According to ωB97X-D3(BJ), gaseous MoH2Cl⁺ (quintet, rearranged, cation of: chlorodihydridomolybdenum) has a zero-point vibrational energy of 0.411 eV.
At the DFT (r2SCAN) level, an O vacancy close to the interface between Al2O3 and the cation-terminated (001) surface of In0.5Ga0.5As (3.3 Å into the amorphous Al2O3 from interface 2, the lower cation-terminated (001) face of In0.5Ga0.5As against Al2O3, at a site bonded to 3 Al) (remark: one site in one model; shallow levels aren't counted; a nearby site is lower; a lower state of another sort isn't counted; a lower structure may be missing) shows a charge state with the lowest formation energy at every Fermi level in the In0.5Ga0.5As gap of 2 e.
At the r2SCAN+rVV10 level, the reaction Zr(NMe2)4 → C8H23N4Zr* + H* (by C-H scission; Zr(NMe2)4 = tetrakis(dimethylamido)zirconium) at a full inhibitor layer of acetic acid (bound by AcOH → C2H3O2* + ½ H2; 6.7 per nm²), less one molecule per cell, on bare copper(111) (lateral cell area: 1.48 nm²) (remark: not checked against measurements; the inhibitors move aside, over an unknown barrier) shows an adsorbed-product state energy with respect to the isolated reactants of -1.13 eV.
At the ωB97M-V//r2SCAN+rVV10 level, the reaction O-H* + HfCl4 → O-HfCl3* + HCl on OH-covered m-HfO2(-111) (terminal hydroxyls: 2.3 nm⁻², bridging hydroxyls: 2.3 nm⁻²) (lateral cell area: 1.31 nm²) (remark: r2SCAN+rVV10 missed its lab check on barriers; the saddle may be that of another motion) shows an activation energy from the adsorbed state of 0.60 eV, an E_TS relative to the separated reactants of -2.60 eV and a maximum barrier from a local minimum on the reaction path of 0.65 eV.
At the DFT (r2SCAN) level, an O atom (bonded to 3 In; 3.09 Å from the defect) at interstitial H (charge -1; as H on metal; nearest metals Zn at 1.6 Å, In at 1.9 Å, In at 2.4 Å, In at 3.1 Å and In at 3.2 Å) in amorphous InGaZnO_x (In/Ga/Zn molar ratio 4/2/3) (remark: not checked against measurements; a learned potential made the glass; usually not the lowest form at this charge; includes a lasting rearrangement of the glass; without the cell's charged background, about 0.2 eV higher per unit of positive charge; with the core hole its sign may differ) shows an O 1s binding energy shift in the initial-state approximation, relative to the O mean in the pristine film of -0.48 eV and an O 1s binding energy shift without final-state effects, relative to the same atom in the absence of the defect of -0.03 eV.
At the harmonic transition-state theory on rev-vdW-DF2 level, the adsorbed-state conversion of Ti(NH)Cl3 into Ti(HCl)NCl2 on (100)-oriented TiN with nitrogen/titanium surface termination (remark: this method missed its lab check on barriers; a bond is so stretched that an adsorbate may be little more than its pieces) shows a lg(k_rev/s⁻¹) at 300 °C of 11.7.
At the scalar-relativistic r2SCAN level, a neutral B atom interacting with a neutral Y atom in vacuum (lowest electronic state found, head-on collision, vs. center-of-mass energy) (remark: not checked against measurements) shows a minimum approach distance at an energy of 1000 eV of 0.3741 Å and a minimum approach distance at an energy of 3000 eV of 0.2273 Å.
At the rev-vdW-DF2 level, the reaction CoCp(CO)2(g) + 5/2 H2(g) → Co(s) + CH3CHCH2(g) + C2H4(g) + 2 CO(g) (remark: this method missed its lab check, putting depositions too far uphill) shows a ZPE-uncorrected reaction energy (electronic energies only) of 0.94 eV, a Gibbs free energy change at 200 °C for gaseous reactants and products each at 1 bar of 0.44 eV, a Gibbs free energy change at 300 °C for gaseous reactants and products each at 1 bar of 0.28 eV and a Gibbs free energy change at 400 °C for gaseous reactants and products each at 1 bar of 0.13 eV.